DFT results

ordered AgInS0.5Se1.5 (C2), -2.25% axial strain in the [100] direction; PBE (remark: doubtful: the gap is so narrow that the bands may be crossed or inverted); theoretical smallest direct gap: 0.115 eV
ordered Cd0.25Mg0.5Zn0.25O (Amm2), under biaxial strain of -2.4% in the (001) plane; PET-OMAD-S (machine-learned potential); volume: 13.1 Å³ per atom
Cu3Au-type MnPt3; revPBE; elastic Debye temperature: 288.8 K
CsRbO (F-43m), -1.5% biaxial strain in the (001) plane, other dimensions held; PBE; energy relative to the unstrained cell: 2.595 meV/atom; mean in-plane stress, positive in tension: -0.973 GPa
Pb6S5Se (C2/m), +3% biaxial strain in the (100) plane; PET-OMat-S (machine-learned potential); energy relative to the unstrained cell: 13.11 meV/atom; mean in-plane stress, positive in tension: 2.485 GPa
LaLuNi2O6 (Imm2), no spin; PBEsol; lattice constant a: 5.267 Å; lattice constant b: 7.521 Å; lattice constant c: 5.330 Å; density: 8.294 g/cm³; mean distance to the nearest neighbour: 1.988 Å
WTi3Si4 (Pm), -0.5% uniaxial strain along [100]; PW91; density of states within about 0.2 eV of the Fermi level: 0.564 states/eV per atom
CoNi2Pd (P3m1); PBE (remark: doubtful: it includes the strain energy of another functional's geometry); formation energy: 0.10 eV per atom
TiIrSi4 (Amm2); SevenNet-l3i5 (machine-learned potential); volume: 14.1 Å³ per atom
dinickel germanide (P63/mmc), with the lattice vectors of Ni2In; revTPSS; density of states within about 0.2 eV of the Fermi level: 0.790 states/eV per atom; largest spin moment on one atom: 0.001 μB
MnCo2 (P-3m1), at 2.5 GPa; MEAM (force field); volume: 11.2 Å³ per atom
copper aluminium ditelluride (P3m1), under biaxial strain of +0.5% in the (0001) plane; LDA; lowest optical phonon at the zone centre (negative if imaginary): 31.74 cm⁻¹
HfZrSnSe6 (P3m1); SevenNet-0 (machine-learned potential); shear modulus (Hill average): 15.53 GPa; Young's modulus (Hill average): 42.91 GPa; elastic constant C11: 82.45 GPa; elastic constant C12: 52.96 GPa; elastic constant C13: 50.86 GPa; elastic constant C33: 72.41 GPa
ordered Hf0.5Ti0.5MoC2 (C2/m); PBE+rVV10L; density of states within about 0.2 eV of the Fermi level: 0.332 states/eV per atom
Nb2Cr2CN (P4mm), -0.75% biaxial strain in the (001) plane; PET-OMAD-S (machine-learned potential); energy relative to the unstrained cell: 2.317 meV/atom; mean in-plane stress, positive in tension: -4.538 GPa
B2PN (P-4m2), under biaxial strain of -0.8% in the (001) plane; PBE+D3; volume: 8.6 Å³ per atom
Nb2S5 (Pmmn), at a pressure of 4 GPa; PBEsol; density of states within about 0.4 eV of the Fermi level: 0.322 states/eV per atom; enthalpy relative to the I4/mmm structure: -364.1 meV/atom
AuCuO4Cl2, two-dimensional crystal; PBEsol; electron affinity: 5.59 eV
CsInO2 (P63/mmc), at a pressure of 4 GPa; PBEsol; lowest optical phonon at the zone centre (negative if imaginary): 48.55 cm⁻¹; mean electronic relative permittivity: 4.675; long-wavelength refractive index (mean over directions): 2.162; birefringence (extraordinary less ordinary index): -0.064
LaTaN2O (Fmmm), +2% axial strain in the [010] direction; PBEsol; energy relative to the unstrained cell: 4.803 meV/atom; uniaxial stress, positive in tension: 6.030 GPa
InSn (P63/mmc); r2SCAN; density of states within about 0.2 eV of the Fermi level: 0.452 states/eV per atom
LaNi2Ge2 (I4/mmm); PBEsol; density of states within about 0.2 eV of the Fermi level: 0.786 states/eV per atom
Sn5Cd3O8 (P4mm); r2SCAN (remark: doubtful: it includes the strain energy of another functional's geometry); formation energy: -1.16 eV per atom
CoCu2Al2 (R3m), +2% biaxial strain in the (0001) plane; PBE; lattice constant a: 2.768 Å; lattice constant c: 30.55 Å; density: 5.898 g/cm³; mean distance to the nearest neighbour: 2.508 Å; shortest distance from Co to its first shell of neighbours: 2.437 Å; longest distance from Co to its first shell of neighbours: 2.768 Å